amorphous InGaZnO4 of low density (5.53 g/cm³), In atom (neighbours O at 1.97, 2.01, 2.07 and 2.20 Å; nearest metal Ga at 2.75 Å; 3.32 Å from the defect) at an O vacancy (charge +2; the missing O was bonded to 2 In and 1 Zn; nearest metals Zn at 2.8 Å, In at 2.9 Å, Zn at 3.2 Å, In at 3.3 Å and Ga at 3.6 Å) by HSE06 on r²SCAN geometries (remark: such values missed their lab check, which had only other elements; a learned potential made the glass) => nuclear quadrupole interaction constant C_Q(¹¹⁵In) 426 MHz, quadrupolar asymmetry 0.15